With transition-state theory on PBEsol with r²SCAN+rVV10's prefactor, we obtain for an isolated Co adatom on graphene under 3% biaxial tensile strain (remark: the same calculation in r2SCAN+rVV10 missed its lab check on barriers) a k_hop per path along the easiest direction (T = 25 °C) of 4.3 s⁻¹, a k_hop per path along the easiest direction (T = 100 °C) of 1400 s⁻¹, a k_hop per path along the easiest direction (T = 250 °C) of 990000 s⁻¹ and a k_hop per path along the easiest direction (T = 400 °C) of 3.8e+07 s⁻¹.
With DFT-r2SCAN, we obtain for an O atom (bonded to 3 In and 1 Zn; 3.22 Å from the defect) at an O vacancy (charge +2; the missing O was bonded to 2 In, 1 Ga and 1 Zn; nearest metals Ga at 1.6 Å, Zn at 1.9 Å, In at 2.5 Å, In at 2.7 Å and In at 3.3 Å) in amorphous In-Ga-Zn oxide (In:Ga:Zn = 2:1:2) (remark: such values missed their lab check; a learned potential made the glass; includes a lasting rearrangement of the glass) a nuclear quadrupole coupling constant C_Q of ¹⁷O of -2.24 MHz and a quadrupole asymmetry parameter η of 0.42.
With HSE06 on r²SCAN geometries, we obtain for an O atom (bonded to 2 In and 1 Ga; 2.64 Å from the defect) at interstitial H (charge -1; as a hydroxyl; nearest metals Zn at 2.6 Å, In at 2.7 Å, In at 3.0 Å, In at 3.1 Å and In at 3.1 Å) in amorphous In-Ga-Zn oxide (In:Ga:Zn = 2:1:1) (remark: such values missed their lab check; a learned potential made the glass; metals trap two of the electrons, and in HSE06 such forms are almost never as stable as charge +1; includes a lasting rearrangement of the glass) a nuclear quadrupole coupling constant C_Q of ¹⁷O of 3.97 MHz.
With DFT-r2SCAN, we obtain for an In atom (bonded to 5 O; 2.90 Å from the defect) at an O vacancy (charge +2; the missing O was bonded to 1 Ga and 2 Zn; nearest metals Zn at 2.1 Å, Ga at 2.1 Å, Zn at 2.9 Å, In at 2.9 Å and Ga at 3.1 Å) in a-InGaZnO4 cooled at a rate of 3 × 10¹² K/s (remark: such values missed their lab check, which had only other elements; a learned potential made the glass; includes a lasting rearrangement of the glass) a QCC C_Q for In-115 of 171 MHz and a quadrupole asymmetry parameter η of 0.27.
With DFT-r2SCAN, we obtain for an O atom (bonded to 2 Ga and 1 Zn; 3.09 Å from the defect) at an O vacancy (charge 0; the missing O was bonded to 2 Ga and 2 Zn; nearest metals Ga at 1.6 Å, Ga at 1.8 Å, Zn at 2.5 Å, Zn at 2.6 Å and Zn at 2.8 Å) in a-GaZnO (Ga:Zn = 2:1) (remark: not checked against measurements; a learned potential made the glass; with the core hole its sign may differ) an initial-state contribution to the O 1s binding energy shift from the average over O atoms in the defect-free film of 0.04 eV and an O 1s BE shift (initial state only, same atom, defective minus pristine) of 0.01 eV.
Calculations on the oxygen vacancy with an added hydrogen atom near the interface of Al2O3 deposited on GaN(0001) (1.1 Å deep in a-Al2O3 on N-face GaN (000-1), interface 2) with DFT-HSE06 (remark: one site in one model; the passivant doesn't stay bonded at the defect; includes a wider rearrangement of the stack; its depth differs with its charge; not checked against measurements) yield an energy released on binding a free H atom, with the defect in charge state +1 both before and after of 3.81 eV.
With rev-vdW-DF2, we obtain for the band of the antisymmetric N-C stretch of CH3 bonded to N (mixed with the rock of CH3 bonded to N; one mode per cell) at the reacting site after the step SiMe3(NMe2) → SiMe3* + NMe2* on Cu(100) (clean) (1.0 nm² surface cell) (remark: not checked against measurements; the product may have lower forms) an IR intensity per cell from the dynamic dipole normal to the surface of 0.0 km/mol.
Calculations on NaCl (space group Fm-3m, No. 225) (under uniaxial tension along [111], all other stress components relaxed) with RPBE (remark: not checked against measurements; in r2SCAN an instability sets in before the peak) yield an ε_eng at peak tensile stress of 47.5 %.
With HISS, we obtain for an O vacancy near the o-Hf0.5Zr0.5O2(100)/a-Al2O3 interface (d = 2.1 Å from interface 2 into the orthorhombic Hf0.5Zr0.5O2 layer, nearest neighbours 1 Hf, 2 Zr) (remark: one site in one model; the same calculation in HSE06 missed its lab check) a trap energy above the o-Hf0.5Zr0.5O2 valence band maximum, +2/+1 transition of 4.20 eV, a trap energy above the o-Hf0.5Zr0.5O2 valence band maximum, +1/0 transition of 4.59 eV and a trap energy above the o-Hf0.5Zr0.5O2 valence band maximum, 0/-2 transition of 5.86 eV.
Calculations on the Al_n cluster (n = 2) on silylated α-cristobalite SiO2(101) (OSiMe3 coverage 2.4 nm⁻², OH coverage 2.4 nm⁻²) (without surface reaction) with rev-vdW-DF2 (remark: the same calculation in r2SCAN+rVV10 missed its lab check; may include a change of the surface itself; an atom lies within the surface; the flat form isn't level) yield an energy of the non-flat (heaped or upright) geometry referenced to the flat-lying geometry of -0.14 eV.
With RPBE//rev-vdW-DF2, we obtain for the dissociation of adsorbed HI into adsorbed H and I on Mo(110) with 12.5 preadsorbed CO per nm² (supercell area of 1.12 nm²) (remark: the clean surface was searched harder than the layer; the saddle is mainly another motion than the bond's breaking; it binds differently on the clean surface; the clean surface's value is doubtful) a TS energy shift, covered minus clean surface, gas-referenced of 2.37 eV.
With LAK on r²SCAN geometries, we obtain for an O atom (bonded to 3 In; 3.15 Å from the defect) at an O vacancy (charge 0; the missing O was bonded to 2 In and 2 Zn; nearest metals In at 1.6 Å, Zn at 1.9 Å, In at 2.2 Å, Zn at 2.7 Å and In at 3.8 Å) in a-InZnO (In:Zn = 5:1) (remark: such values missed their lab check; a learned potential made the glass; it may ionize in a larger cell) a nuclear quadrupole coupling constant C_Q of ¹⁷O of 2.53 MHz.
Calculations on GaN(10-10) with NH2 singly capping each uppermost Ga and H singly capping each uppermost N, at an adsorbed HCl loading of 1.0 per nm² (0.99 nm² supercell) with r²SCAN+rVV10 yield a total number of ruptured back bonds in the cell of 0.
Calculations on S at a vacancy trap on the Ta sublattice of TaSi2 (space group P6222, No. 180) (S with 5 Si and 1 Ta neighbors) with DFT-r2SCAN yield an energy quantum of the softest of the three localised sulfur vibrations with the host held fixed of 28 meV, a S vibrational energy ħω (middle of three modes, frozen host lattice) of 33 meV and a vibrational quantum hν of S in a rigid host (stiffest of three modes) of 44 meV.
Calculations on one triplet O2 molecule in Al2O3 (amorphous) (lowest-energy site in one cell, centered 1.65 Å from the nearest atom of the pristine glass, shortest contact O–Al 2.55 Å) with rev-vdW-DF2 on r²SCAN+rVV10 geometries (remark: not checked against measurements; a learned potential made the glass; bonds of the glass change; the search can miss sites where the gas takes an electron or reacts) yield an incorporation energy E_inc (free-gas reference, negative means bound) of 0.75 eV.
Calculations on adsorbed SiH3N(CH3)2 → adsorbed SiH2N(CH3)2 + adsorbed H on Co/Si-terminated CoSi(100) bearing 0.6 iPr-dad ligands per nm² (1.56 nm² cell, iPr-dad: 1,4-diisopropyl-1,4-diazabutadiene) with rev-vdW-DF2 (remark: this method missed its lab check on clean surfaces' barriers; the clean surface's cell may differ in width) yield a TS energy shift, covered minus clean surface, gas-referenced of 0.05 eV.
With DFT-r2SCAN, we obtain for an extra S atom in amorphous Ta36Si14N50 (mean over cells, without zero-point energy) (remark: not checked against measurements; a most stable site has a host atom moved to another place, and a lower one may have been missed; a cell of the glass isn't fully settled; a learned potential made the glass) a solution energy per atom at the most stable site relative to triplet S2 gas of -1.82 eV.
With r²SCAN with semicore states, we obtain for an O atom (bonded to 4 Zn at 1.95 to 2.00 Å) in a-GaZnO (Ga:Zn = 1:2) (pristine, quenched model 5) (remark: such values missed their lab check; a learned potential made the glass) a nuclear quadrupole coupling constant C_Q of ¹⁷O of -1.27 MHz.
Calculations on the aqueous cleavage of the Si-O bond of Si(OH)3-OAl(OH)3⁻ (a cluster model of a silicate of Al) by water (helped by H3PO4) (3 additional explicit H₂O, etchant at 1 mol L⁻¹, associative reaction path) with ωB97M-V/C-PCM//B3LYP-D4 (remark: this method missed its lab check; includes the metal's uptake of water; the metal may hold too few waters; forms with a further bridge, which can be much lower, were left out) yield a complexation free energy at 25 °C (reactant complex minus separated reactants) of -11.4 kJ/mol, a relative Gibbs energy of the adduct INT2 (25 °C, separated reactants as zero) of 45.9 kJ/mol and a G_rel of the product complex (25 °C, reference: infinitely separated reactants) of 2.7 kJ/mol.
With LAK on r²SCAN geometries, we obtain for BP (F-43m) with Sn on 3.12% of the B sites (1.3×10²¹ cm⁻³) (periodic array of neutral dopants, at the undoped r2SCAN lattice, no spin-orbit coupling) (remark: not checked against measurements) a ΔE_VBM (doped minus undoped, host cores aligned) of 0.040 eV, a Bloch spectral weight of the VB edge of 94 %, a Sn contribution to the valence band maximum of 3.7 %, an EC(doped) − EC(undoped) with the host cores aligned of -0.123 eV, a spectral weight retained by the conduction band edge of 95 % and a projection of the CBM state onto Sn of 5.1 %.
With r²SCAN+rVV10//rev-vdW-DF2, we obtain for the reaction TiCpCl3* → Ti(cyclo[CCHCHCHCH])Cl3* + H* on Al-terminated γ-TiAl(110) precovered with 7.3 Cl per nm² (supercell area of 1.37 nm²) (remark: the same calculation in rev-vdW-DF2 missed its lab check on clean surfaces' barriers; the surface itself rearranges; the energy of spin polarization is rev-vdW-DF2's; counts from the reactant's rearranged layer; the top may be too high, as its layer is in a higher form than the reactant's; the search may have missed a lower arrangement of the layer; may include a further rebuilding of the surface; the layer is metastable; any barrier to entering the layer is left out; the slab's lower magnetic state isn't used) an ETS − E(gas-phase reactant) of 0.17 eV.
With r²SCAN molecular dynamics, we obtain for the recoil ejection of AsCl from the surface of (110)-oriented GaAs with 1.5 × 10¹⁴ chlorine atoms/cm² added to its bare surface (single trajectory, recoil energy 6.19 eV, whole AsCl group kicked along the outward surface normal, 3 As–Ga bonds to the surface, group's As atom 1.99 Å below the topmost atom, 1.35 nm² cell, 0 K) a change in AsCl height from 0 to 201.25 fs of 3.51 Å and a change in AsCl height from 0 to 277.16 fs of 4.00 Å.
With TASK, we obtain for the oxygen vacancy with 2 added hydrogen atoms near the interface of Al2O3 on As-terminated In0.5Ga0.5As(001) (located 1.0 Å into the amorphous Al2O3 film from interface 1, the upper As-terminated (001) In0.5Ga0.5As surface) (remark: one site in one model; includes a wider rearrangement of the stack; the same calculation in HSE06 missed its lab check) a 0/-2 CTL relative to the In0.5Ga0.5As VBM of 0.66 eV.
With r²SCAN on r²SCAN+rVV10 geometries, we obtain for an F atom (bonded to W; one of 5 alike) of intact adsorbed WF6 on (OH + H)/AlN(10-10) (one Al-OH bond per top Al, one N-H bond per top N) (adsorbate coverage of 1.08 per nm²) (remark: the surface is metastable, as it has a lower form; partly dissociated, with a bond stretched by over 18%; at best metastable, as a reacted form is lower; a bond of the surface opens) a F Bader charge (ground state) of -0.63 e, a Bader charge on F in the core-hole state, including the charge of the hole of 0.04 e, a core-hole-induced increase in the adsorbate's Bader electron count (overestimates CT) of 0.19 and an initial-state ΔBE(F 1s) range across like atoms (max − min) of 0.44 eV.